formula & symmetry & case & functional & result & expt. \\
\hline
YIn2N3 & P3m1 & - & r2SCAN meta-GGA & density 6.52 g/cm³; energy above competing phases 28 meV/atom; cohesive energy 4.57 eV/atom; states at Fermi level 0.10 per eV per atom & - \\
La3MnPO3Te & P4/nmm & - & HSE06 hybrid DFT & formation energy -2.73 eV per atom & - \\
ZnFeO2 & Cm & - & r2SCAN+U & gain of a spin spiral over the lowest collinear order 0.0 meV per magnetic atom; twist of the spin spiral 0 ° per nm; angle from collinear of the spiral's nearest spins that turn 0.00 °; share of a twist's cost that competing couplings take away 80 % & - \\
Sr2AlIrS5 & P2/c & - & r2SCAN meta-GGA & magnetic moment 0.00 μB per atom & - \\
Ca3AlAs3 & Pnma & - & r2SCAN meta-GGA & electronic permittivity by r2SCAN 8.44 & - \\
W2O5Br2 & C2/m & - & r2SCANh & computed least direct gap 2.43 eV; computed band gap with spin-orbit coupling 2.18 eV; density 5.89 g/cm³; energy above competing phases 9 meV/atom & - \\
Y2RuO5 & C2/c & - & r2SCAN meta-GGA & computed band gap 0.68 eV & - \\
Y2Mg3As2P2 & Pm & - & r2SCAN+rVV10 & bulk modulus 68 GPa & - \\
YF3 & Cmcm & - & r2SCAN+rVV10 & computed band gap 8.36 eV & - \\
Ag2GaIO6 & R-3 & - & r2SCAN+rVV10 & magnetic moment 0.00 μB per atom & - \\
Cu2MgGeTe4 & I-42m & - & HSE06 hybrid DFT & computed band gap 0.88 eV & - \\
Fe2MoO6 & Cc & transition: Néel & HSE06 fit to orders, Monte Carlo & Néel temperature by the fit to orders in HSE06 314 K & - \\
Cs2TlSb & Fm-3m & - & HSE06 hybrid DFT & computed band gap 0.60 eV & - \\
BaZn4O5 & C2 & - & r2SCAN meta-GGA & magnetic moment 0.00 μB per atom & - \\
BiVSiO6 & P1 & - & r2SCAN+rVV10 & magnetic moment 0.00 μB per atom & - \\
CuMgGe3N5 & P21 & - & r2SCAN meta-GGA & formation energy -0.28 eV per atom & - \\
TeS2 & Ama2 & - & HSE06 hybrid DFT & computed band gap 2.26 eV & - \\
NH4CrCl3 & Cc & - & r2SCAN+rVV10 & largest atomic moment 3.41 μB; magnetisation 0.00 T; lead of parallel spins over the best other order -29.9 meV per magnetic atom & - \\
SbAs & R-3m & - & r2SCAN+D4 & bulk modulus 41 GPa & - \\
CrRh3O6 & P2_1/c & - & r2SCAN+U & largest atomic moment 2.40 μB; magnetisation 0.00 T; lead of parallel spins over the best other order -7 meV per magnetic atom & - \\
CaS & P4/nmm & without spin polarization & r2SCAN meta-GGA & computed band gap 3.81 eV & CaS (NaCl structure, Fm-3m): band gap 4.43 eV (2 K, indirect, X-Gamma) \\
La4CuTi2O11 & P4/mmm & - & HSE06 hybrid DFT & largest atomic moment 0.68 μB; magnetisation 0.00 T; lead of parallel spins over the best other order -195 meV per magnetic atom & - \\
LaNbF7 & P-1 & - & r2SCAN+rVV10 & density 4.90 g/cm³; energy above competing phases 39 meV/atom; cohesive energy 5.72 eV/atom & - \\
Ca2Pd(PO4)2 & C2/m & - & r2SCAN meta-GGA & magnetic moment 0.00 μB per atom & - \\